Formula & System & Theory & Distance between the Ta and I atoms whose bond is broken in the reaction [Å] & Bond order (Mayer) of the Ta–I bond broken on going from reactants to products & Distance between the Al and H atoms whose bond is broken in the reaction [Å] & Bond order (Mayer) of the Al–H bond broken on going from reactants to products & Ta-H internuclear distance for the bond formed in going from reactants to products [Å] & MBO(Ta–H) for the bond formed during the reaction \\
\hline
post-reaction complex of the ligand exchange TaHI4 + AlH3 → TaH2I3 + AlH2I in the gas phase & multiplicity = 1 & ωB97X-D3(BJ) & 4.70 & 0.03 & 1.97 & 0.19 & 1.78 & 0.74 \\